Simulation summary

Within vdW-DF3-opt2, the Bi1 Cl6 Tl1 (010) surface (C2/m) is found to have an ionization energy of 7.75 eV. the B1 Cs1 N2 Rb2 (10-10) surface (P63/mmc) was studied in r²SCAN+rVV10, where its ionization energy equals 1.24 eV. the Ac1 Cu1 O2 (01-12) surface (R-3m) was studied in r²SCAN+rVV10, where its ionization energy equals 3.80 eV. Within DFT-r2SCAN, the O7 Sr3 Zr2 (001) surface (I4/mmm) is found to have an ionization energy of 4.53 eV. The (100) surface of pyrite FeS2 (Pa-3) (no spin) was studied in r²SCAN+rVV10, where its ionization energy equals 5.26 eV. A (100)-oriented surface of TlF (thallous fluoride) (Pbcm) was studied in r²SCAN+rVV10, where its ionization energy equals 5.88 eV. The (001) surface of CsLaBe4N4 (P4/nbm) was studied in r²SCAN+rVV10, where its ionization energy equals 1.26 eV. Within r²SCAN+rVV10, the (11-1) surface of CsCu(OH)2 (P21/c) is found to have an ionization energy of 4.03 eV. the H1 K1 S1 Si1 (100) surface (C2/m) was studied in r²SCAN+rVV10, where its ionization energy equals 3.77 eV. the Ba2 Be3 O5 (0001) surface (P321) was studied in r²SCAN+rVV10, where its ionization energy equals 3.27 eV. Within r²SCAN+rVV10, the Al1 K1 S5 Zn3 (010) surface (Pmn21) is found to have an ionization energy of 2.43 eV. the Be1 C1 N2 (110) surface (Cmc21) was studied in r²SCAN+rVV10, where its ionization energy equals 5.92 eV. the Li1 S2 Sc1 (0001) surface (R-3m) was studied in DFT-r2SCAN, where its ionization energy equals 4.42 eV. The (001) surface of KCaP (P4/nmm) was studied in r²SCAN+rVV10, where its ionization energy equals 2.54 eV. The (0001) surface of Li3LaSb2 (P-3m1) was studied in DFT-r2SCAN, where its ionization energy equals 3.40 eV. the Cd1 I3 Pb1 (0001) surface (P-3m1) was studied in r²SCAN+rVV10, where its ionization energy equals 5.86 eV. the Al2 Mg1 Se4 (0001) surface (R-3m) was studied in r²SCAN+rVV10, where its ionization energy equals 5.20 eV. Within r²SCAN+D4, the (10-11) surface of CdGeI3 (P-31m) is found to have an ionization energy of 5.33 eV. the Ag2 Cl6 Hf1 (0001) surface (P-31m) was studied in rev-vdW-DF2, where its ionization energy equals 6.97 eV. Within r²SCAN+rVV10, the C3 Fe1 K1 N3 (110) surface (Fm-3m) (no spin) is found to have an ionization energy of 5.62 eV. the tetragonal bismuthyl iodide (001) surface was studied in r²SCAN+D4, where its ionization energy equals 6.58 eV. the Ba1 Hg1 O2 (01-12) surface (R-3m) was studied in r²SCAN+rVV10, where its ionization energy equals 4.57 eV. Within r²SCAN+rVV10, the Ba3 N1 P1 (001) surface (Pnma) is found to have an ionization energy of 1.63 eV. Within r²SCAN+rVV10, the I5 In3 Sn1 (0001) surface (P-3m1) is found to have an ionization energy of 5.89 eV.